DFT results

| Formula | Symmetry | System | Method | Remark | Result |
|---|---|---|---|---|---|
| reaction Mo((CH3)3CN)2(N(CH3)2)2* → Mo((CH3)3CN)2(CH3NCH2)(N(CH3)2)* + H* on Si-terminated Mo3Si(110) | - | - | harmonic transition-state theory on RPBE//rev-vdW-DF2 | - | log10 of the backward rate constant in s⁻¹ (300 °C, per site at unit coverages) 9.1; log10 of the reaction probability per collision from the gas (300 °C) -20.2 |
| OH on F-functionalized α-cristobalite SiO₂(101) (4.9 F per nm²) | - | adsorbed without dissociation, 0.61/nm² | HSE06-D3//r²SCAN+rVV10 | not checked against measurements | adsorption energy (negative if bound) -0.17 eV |
| a single Ge adatom on Mo(110) | - | - | r²SCAN+rVV10 | this method missed its lab check on barriers | hopping diffusion barrier in the easiest direction 0.664 eV |
| AuAl2 | Fm-3m | F migration by the interstitial mechanism, under 1 bar each of HF and H2, as if the solution stayed dilute and no compound formed | r²SCAN + harmonic transition-state theory | not checked against measurements; the barrier differs much at the rougher settings that chose the path; in at least one functional the barrier is too small to resolve | log10 of the permeability in atoms/(m s) (100 °C) 5.0; log10 of the permeability in atoms/(m s) (400 °C) 11.0; log10 of the permeability in atoms/(m s) (800 °C) 13.9 |
| amorphous Al2O3 with 7.2 OH per nm² | - | tricarbonyl(trimethylenemethane)ruthenium adsorbed on a full inhibitor layer of acetylacetone (enol) (bound by Hacac + OH* → C5H7O2* + H2O; 3.6 per nm²), 1.11 nm² cell, gas at 10 Pa | transition-state theory on rev-vdW-DF2//r²SCAN+rVV10 | not checked against measurements; one patch of a glass that a learned potential made; the slab has a lower form; with estimated vibrations | log10 of the equilibrium fractional coverage by the intact molecule, ignoring reactions (250 °C) -9.7 |
| reaction (MeCp)* + O* → cyclo[C(CH2)CHCHCHCH]* + OH* on Ir(211) | - | - | optB88-vdW//rev-vdW-DF2 | the same calculation in rev-vdW-DF2 missed its lab check | activation barrier from the separately adsorbed reactants 1.48 eV |
| amorphous indium gallium zinc oxide with an atomic ratio of In:Ga:Zn = 2:3:1 | - | O atom (bonded to 1 In and 2 Ga; 2.75 Å from the defect) at an O vacancy holding two H (charge 0; as two H on metals; the missing O was bonded to 2 In, 1 Ga and 1 Zn; nearest metals In at 1.8 Å, Ga at 2.1 Å, Zn at 2.4 Å, In at 2.4 Å and In at 3.4 Å) | r²SCAN | such values missed their lab check; a learned potential made the glass | quadrupole coupling C_Q of ¹⁷O 4.85 MHz; field-gradient asymmetry η 0.42 |
| m-ZrO₂(1̄11) hydroxylated with 4.5 bridging OH nm⁻² | - | reaction [C5H7O2]* + Ru(tmm)(CO)3 → [C5H7O2]Ru(tmm)(CO)2* + CO (Ru(tmm)(CO)3 = tricarbonyl(trimethylenemethane)ruthenium) at a full inhibitor layer of acetylacetone (enol) (bound by Hacac + OH* → C5H7O2* + H2O; 3.0 per nm²), less one molecule per cell,, simulation cell cross-section 1.33 nm² | ωB97M-V//r²SCAN+rVV10 | not checked against measurements; from a constrained structure, not a true saddle; the reference layer relaxed to a lower form | transition-state energy (relative to the separated reactants) 1.65 eV; activation barrier (from the adsorbed state) 2.33 eV |
| non-crystalline InGaZnO₄ | - | Ga atom (bonded to 4 O; 3.30 Å from the defect) at an O vacancy (charge +2; the missing O was bonded to 2 In and 1 Ga; nearest metals Ga at 2.1 Å, In at 2.5 Å, In at 2.5 Å, Ga at 2.6 Å and Ga at 3.3 Å) | LAK on r²SCAN geometries | such values missed their lab check; a learned potential made the glass | quadrupole coupling C_Q of ⁷¹Ga -20.6 MHz |
| orthorhombic TiSi₂ | Fddd, No. 70 | substrate-free layer, 1.07 nm thick, parallel to the (001) plane, 5-atomic-layer slab with an ordered overlayer of 5.1 N atoms per nm² adsorbed on its upper surface, axes chosen so that a < b < c | PBEsol on rescaled r²SCAN geometries | not checked against measurements | adsorption energy per N atom (against ½ N2, negative if bound, without zero-point energy) -1.50 eV |
| a-GaZnO (Ga:Zn = 1:1) | - | O atom (bonded to 1 Ga and 3 Zn; 3.00 Å from the defect) at interstitial H (charge +1; as a hydroxyl; nearest metals Zn at 2.3 Å, Zn at 2.4 Å, Zn at 2.5 Å, Zn at 2.8 Å and Zn at 3.2 Å) | r²SCAN | such values missed their lab check; a learned potential made the glass | quadrupole coupling C_Q of ¹⁷O 3.38 MHz; field-gradient asymmetry η 0.13 |
| alpha-Zr | - | - | rev-vdW-DF2 | - | highest phonon frequency, without LO-TO splitting 201 cm-1; zero-point energy 0.023 eV/atom; vibrational entropy at 298 K per mole of formula units 39.3 J/(mol K) |
| pristine W(110) | - | reaction BuNH2 → C4H10N* + H* (by C-H scission; BuNH2 = butylamine), simulation cell cross-section 1.13 nm² | RPBE//r²SCAN+rVV10 | not checked against measurements | reaction energy (from the separated reactants to the adsorbed products, with the surface annealed) -0.60 eV |
| orthorhombic GeAsSe | Pnna, No. 52 | fluorine on the selenium site (F_Se) | DD-RSH-CAM | a charge may not be stable; this method missed its lab check | transition level above valence band (+1/0) 1.30 eV; transition level below conduction band (+1/0) 1.18 eV; transition level above valence band (0/-1) 1.44 eV; transition level below conduction band (0/-1) 1.04 eV |
| cation-codoped polar orthorhombic HfO₂ containing Lu (12.5% of cation sites) and Ta (12.5% of cation sites) | - | zero stress, single Hf₂₄Lu₄Ta₄O₆₄ SQS, single domain, axis 1 ∥ long axis, axis 3 ∥ P (fluorite reference) | r²SCAN+rVV10 | not checked against measurements | piezoelectric constant e33 -1.42 C/m²; piezoelectric constant e31 -1.75 C/m²; piezoelectric constant e32 -1.46 C/m²; piezoelectric constant e15 -0.26 C/m²; piezoelectric constant e24 0.68 C/m² |
| wurtzite AlN | - | native nitrogen interstitial (Nᵢ), charge +1, spin 1, about Cs symmetry, nucleus: N with 4 Al at 1.84 to 1.91 Å, 2.78 Å from the atom with the most spin, mean of 6 alike | r²SCAN on HSE06 geometries | in a test radical the isotropic part was over 25% off the all-electron value | isotropic ¹⁴N hyperfine coupling a 3.14 MHz; axial ¹⁴N hyperfine coupling b (A∥ = a + 2b) 0.97 MHz |
| diamond cubic Si | Fd-3m | Au on Si's site, net spin 2 μB at charge +1 and 1 μB at charge 0 | HISS | the spin is unsure | mass-weighted displacement ΔQ between the charge states (+1/0) 3.90 amu^½ Å; largest displacement of an atom between the charge states (+1/0) 0.25 Å |
| clean Si(001)-2×1, with one P atom just under the site | - | reaction GeH4(g) → GeH3* + H* (dissociative adsorption) at the two atoms of one dimer (bare Si and bare Si), 2.36 nm² cell | transition-state theory on rev-vdW-DF2//r²SCAN+rVV10 | r2SCAN+rVV10 missed its lab check on barriers | log10 of the rate of crossing the barrier in s⁻¹ (from the gas at 1 Torr, per free site, 400 °C) 2.2; log10 of the rate of crossing the barrier in s⁻¹ (from the gas at 1 Torr, per free site, 600 °C) 2.4; log10 of the rate of crossing the barrier in s⁻¹ (from the gas at 1 Torr, per free site, 800 °C) 2.6; log10 of the rate of crossing the barrier in s⁻¹ (from the gas at 1 Torr, per free site, 1000 °C) 2.7; log10 of the rate constant of crossing the barrier in s⁻¹ (from the adsorbed state, 400 °C) 9.6; log10 of the rate constant of crossing the barrier in s⁻¹ (from the adsorbed state, 600 °C) 10.2 |
| gaseous RuS | - | name: ruthenium monosulfide | binary-encounter-Bethe (BEB) theory on Hartree-Fock orbitals with an ωB97M-V threshold | not checked against measurements; Hartree-Fock's electronic state may differ from DFT's | total electron-impact ionization cross section at 70 eV 10.1 Å²; total electron-impact ionization cross section at 100 eV 9.46 Å²; total electron-impact ionization cross section at 200 eV 7.27 Å²; total electron-impact ionization cross section at 500 eV 4.20 Å²; total electron-impact ionization cross section at 1000 eV 2.53 Å² |
| the intrinsic stacking fault on (111) in a random zinc-blende Al0.25In0.75As alloy | - | without segregation | HSE06 on r²SCAN geometries | the same calculation in r2SCAN missed its lab check | fault energy 23.7 mJ/m² |
| gas-phase reaction [TaCl5]2 → 2 TaCl5 | - | - | a collision-limit estimate on ωB97M-V//PBE0-D3(BJ) | not checked against measurements | log10 of an upper bound on the high-pressure rate constant in s⁻¹ (200 °C) 12.0 |
| bixbyite In₂O₃ | Ia3̄, No. 206 | zinc–vacancy defect pair (Zn_In–V_O), charge +1, on the In site with 6 O at 2.13 to 2.23 Å, atom: Zn with 5 O at 2.01 to 2.17 Å, part of the defect | r²SCAN | - | Bader charge of Zn (ground state) 1.31 e |
| amorphous Si₂N₂O (1.7 NH₂/nm², 3.4 OH/nm², 3.4 NH/nm²) | - | reaction O-H* + SiHCl3 → O-SiHCl2* + HCl, 1.18 nm² supercell, gas pressure 10 Pa | transition-state theory on rev-vdW-DF2//r²SCAN+rVV10 | this method missed its lab check on sticking probabilities; its edge-sharing tetrahedra may be unusually reactive; one patch of a glass that a learned potential made; the slab has a lower form | log10 of the reaction probability per collision (250 °C) -4.2 |
| bare TiN(111), ending in Ti | - | surface Ti atom (bonded to 6 N; 2.3 Å below the surface's top heavy atom; one of 12 alike) | r²SCAN ΔSCF on r²SCAN+rVV10 geometries | its lab check passed, but had no case like this; its calibration, in a metal, may not carry over | core-level Ti 2p3/2 binding energy (from the Fermi level, calibrated to one measured line) 454.67 eV |